We ran r2SCAN on Ti3Ni2Al3 (P-62m) and found that its E_form is -0.48 eV atom⁻¹.

We ran HSE06 on barium nitride (BaN) (C2/m) and found that its theoretical bandgap is 0.00 eV.

When ZnGa2Al4 intermetallic (R-3m) is calculated with r2SCAN, the nearest-neighbour Zn–Al distance is 2.74 Å, the minimum Al–Al interatomic distance is 2.81 Å and the nearest-neighbour Ga–Al distance is 2.82 Å.

We ran r2SCAN on strontium gold germanide (SrAu6Ge2) (C2/m) and found that its electron occupation of the 5d subshell per gold atom is 9.7, its occupied Au 5d band center relative to the Fermi level is -4.50 eV, its electron occupation of the 4s subshell per germanium atom is 1.6, its occupied Ge 4s band center relative to the Fermi level is -8.65 eV, its electron occupation of the 4p subshell per germanium atom is 2.9 and its occupied Ge 4p band center relative to the Fermi level is -4.03 eV.

When RbSO4F (P-1) is calculated with HSE06, the theoretical bandgap is 5.22 eV.

We ran r2SCAN on LiPaCS (R-3m) and found that its hull distance is 4 meV atom⁻¹, its crystal binding energy relative to isolated atoms is 5.85 eV atom⁻¹, its mass density is 6.95 g/cc and its formation energy with SOC is -1.238 eV atom⁻¹.

We ran r2SCAN on Mg4InBi (P4/mmm) and found that its CIELAB lightness L* is 80, its colour parameter a* is -2, its b* value is -4 and its CIE 1976 a,b chroma is 4.

We ran r2SCAN on TiNb2B2 (P4/mbm) and found that its C11 is 445 GPa, its C12 is 101 GPa, its C13 is 138 GPa, its C33 is 405 GPa, its C44 is 178 GPa and its C66 is 141 GPa.